{"compound": "Na2Zn2TeO6", "space_group": "C2/m", "method": "r²SCAN shifted to the HSE06 gap", "long-wavelength index of refraction": 1.77, "electronic part of the relative permittivity (ε_el)": 3.14, "n at 589 nm": 1.80, "birefringence Δn at long wavelengths": 0.083, "birefringence (λ = 589 nm)": 0.088, "Abbe no.": 44}
{"compound": "K2(SH)I", "space_group": "P21/m", "method": "r²SCAN+rVV10 shifted to the HSE06 gap", "long-wavelength index of refraction": 1.71, "electronic part of the relative permittivity (ε_el)": 2.94, "n at 589 nm": 1.75, "birefringence Δn at long wavelengths": 0.005, "birefringence (λ = 589 nm)": 0.007, "Abbe no.": 28}